Within WC, a substitutional strontium impurity at the lanthanum site (next to 8 Ge and 4 Pt) in La2PtGe3 (Pmm2) (substituted fraction x = 1/8) is found to have an electronic DOS in a window of about ±0.4 eV centered on the Fermi energy of 0.461 states/eV per atom.
A substitutional silver impurity at the rhodium site in LaRhSn2 (R-3m) (substituted fraction x = 1/8) was studied in r²SCAN, where its electronic DOS in a window of about ±0.4 eV centered on the Fermi energy equals 0.466 states/eV per atom.
Within DFT-LDA, CoAl5 (I4/mcm) is found to have an electronic DOS in a window of about ±0.4 eV centered on the Fermi energy of 0.344 states/eV per atom.
Ta3WS7Se (Cm) was studied in HSE06+D3(BJ), where its electronic DOS in a window of about ±0.4 eV centered on the Fermi energy equals 0.413 states/eV per atom.
A substitutional selenium impurity at the tellurium site (next to 3 Ge and 3 Sc) in a sheet of ScGeTe3 (substituted fraction x = 1/12) was studied in GGA-PBEsol, where its electronic DOS in a window of about ±0.4 eV centered on the Fermi energy equals 0.450 states/eV per atom.
A substitutional silicon impurity at the arsenic site (site 2 of 4) in Ga3Al4N3As4 (Imm2) (x_Si = 25%) was studied in DFT-LDA (remark: doubtful), where its electronic DOS in a window of about ±0.4 eV centered on the Fermi energy equals 0.178 states/eV per atom.
LaNiAuSn2 (Cmme) was studied in HSE12, where its electronic DOS in a window of about ±0.4 eV centered on the Fermi energy equals 0.286 states/eV per atom.
Within TM, a neutral C interstitial in MgAg2Sn (P4/mmm) (32-atom cell) is found to have an electronic DOS in a window of about ±0.4 eV centered on the Fermi energy of 0.318 states/eV per atom.
A substitutional gold impurity at the platinum site (site 2 of 2) in VWPt6 (P-6m2) (substituted fraction x = 1/18) was studied in HLE17, where its electronic DOS in a window of about ±0.4 eV centered on the Fermi energy equals 0.849 states/eV per atom.
Sc4Ag2ZnAl (R-3m) was studied in DFT-LDA, where its electronic DOS in a window of about ±0.4 eV centered on the Fermi energy equals 0.991 states/eV per atom.
Li2Ta3N5 (C2/m) was studied in r²SCAN, where its electronic DOS in a window of about ±0.4 eV centered on the Fermi energy equals 0.166 states/eV per atom.
Within rSCAN, La6In2NO (Fm-3m) is found to have an electronic DOS in a window of about ±0.4 eV centered on the Fermi energy of 0.525 states/eV per atom.